Simulation summary

| Formula | System | Functional | Remark | Result |
|---|---|---|---|---|
| Be migration along the fcc Rh Σ11 (113)[1-10] symmetric tilt GB | - | DFT-r2SCAN | this method missed its lab check | energy difference between substitutional Be and the most stable state of Be there 0.04 eV; relative stability of the Be_Rh–V_Rh pair (energy above the most stable Be state there) 1.56 eV; Be interstitial(cy) energy relative to the Be ground-state configuration there 0.00 eV |
| Be diffusion along the coincidence interface of Rh(111) with Al-terminated α-Al2O3(0001) | matched at 3:1 surface cells, rotated by 30°, Al2O3 strained by -2.2% and -2.2% | DFT-r2SCAN | this method missed its lab check; an idealized interface; the cell's two interfaces act on each other across the thin layer | energy difference between substitutional Be and the most stable state of Be there 1.30 eV; Be interstitial(cy) energy relative to the Be ground-state configuration there 0.00 eV |